Computed values

r2SCAN predicts that S at the coincidence interface of Mo(110) with O-terminated α-quartz SiO2(0001) (most stable site, one solute atom per 1.19 nm², matched at 17:6 surface cells, rotated by 4.7°, SiO2 strained by -0.9% and -4.3%) (remark: an idealized interface, with no sites tried inside the SiO2; the partner has distorted) has a shortest S-Mo distance from the solute of 2.42 Å, a shortest S-O distance from the solute of 2.81 Å, a QTAIM charge of the S solute of -0.95 e and a Voronoi atomic volume of segregated S of 15.7 Å³. r2SCAN predicts that S at the coincidence boundary between Mo (110) and TiN (001) (most stable site, one solute atom per 0.84 nm², matched at 12:10 surface cells, rotated by 26.2°, TiN strained by -1.9% and -4.1%) (remark: an idealized interface, with no sites tried inside the TiN) has a shortest S-Mo distance from the solute of 2.37 Å, a shortest S-Ti distance from the solute of 2.52 Å, a QTAIM charge of the S solute of -1.42 e and a Voronoi atomic volume of segregated S of 12.2 Å³. r2SCAN predicts that S at the bcc Mo Σ3(110) twist grain boundary (most stable site, one solute atom per 0.84 nm²) has a shortest S-Mo distance from the solute of 2.52 Å, a QTAIM charge of the S solute of -1.09 e and a Voronoi atomic volume of segregated S of 15.1 Å³. r2SCAN predicts that S substituting for Si at the coincidence interface of tetragonal MoSi2(110) with N-terminated TiN(111) (most stable site, one solute atom per 0.71 nm², matched at 4:9 surface cells, rotated by 0.1°, TiN strained by 0.9% and 0.6%) (remark: an idealized interface, with no sites tried inside the TiN) has a shortest S-Mo distance from the solute of 2.53 Å, a shortest S-Si distance from the solute of 2.56 Å, a shortest S-N distance from the solute of 3.49 Å, a QTAIM charge of the S solute of -0.81 e and a Voronoi atomic volume of segregated S of 17.4 Å³.